First-principles data

Ca4OF6 (P42/nmc), (111)-oriented surface | DFT-r2SCAN | specific surface energy 0.79 J m⁻²